Computed values

AlInN2 [Pmn21, No. 31], under an applied pressure of 4.5 GPa | DFT-PBE | lowest zone-center optical phonon frequency (negative if imaginary) 98.62 cm⁻¹
WMo [Pmm2], +2.4% uniaxial strain along [010], other dimensions held | PET-OMAD-S (machine-learned potential) | ΔE vs. the undeformed cell 11.07 meV per atom | uniaxial stress σ (positive in tension) 9.305 GPa
MoOS [P4/nmm] | DFT-PBE | density 5.151 g/cc | mean nearest-neighbour distance 2.262 Å | a-axis length 3.243 Å | c 8.828 Å | average Mo-site bond length (4 nearest neighbors) 2.091 Å
AsILaNa [P4/mmm, No. 123] | PET-OMat-S (machine-learned potential) | bulk elastic modulus 38 GPa
Cs2NiO2 [I4/mmm, No. 139], (001) in-plane biaxial strain of -0.8% | DFT-PBEsol | net spin moment 0.40 Bohr magnetons per atom
CMg3Te [Pm-3m, No. 221] | DFT-PBE | theoretical minimum direct energy gap 0.815 eV
Mo3NbTa [Cm, No. 8] | PET-MAD-S 1.6 (machine-learned potential) | lowest zone-center optical phonon frequency (negative if imaginary) 131.9 cm⁻¹
In2SSe [R3m, No. 160], (0001) plane strained biaxially by +1.5%, remaining dimensions unchanged | optB88-vdW (remark: without LO-TO splitting) | ω_max(Γ) 247 cm⁻¹